DFT results

## elementary step CH3* → CH2* + H* over Ru(0001) in the presence of 6.9 preadsorbed CH3 species per nm², 1.02 nm² cell
harmonic transition-state theory on RPBE//rev-vdW-DF2 results
200 °C forward rate constant, log10(k/s⁻¹): 6.6
300 °C forward rate constant, log10(k/s⁻¹): 7.7
400 °C forward rate constant, log10(k/s⁻¹): 8.5
log10(k_rev/s⁻¹) at 300 °C, per site at unit coverages: 10.9

## Langmuir–Hinshelwood step MoO2Br2* + H* → MoO2Br* + HBr* on the (110) surface of Mo precovered with 5.3 H per nm², 1.12 nm² cell
harmonic transition-state theory on optB88-vdW//rev-vdW-DF2 results
remark: the same calculation in rev-vdW-DF2 missed its lab check on clean surfaces' barriers; it may split as it lands; no saddle, and the path may rise further; may be too fast, as any rise to the separated fragments isn't counted
log10 of the forward rate coefficient in s⁻¹ per surface site at 200 °C, for unit coverages of the reactants: -12.4
log10 of the forward rate coefficient in s⁻¹ per surface site at 300 °C, for unit coverages of the reactants: -7.8
log10 of the forward rate coefficient in s⁻¹ per surface site at 400 °C, for unit coverages of the reactants: -4.5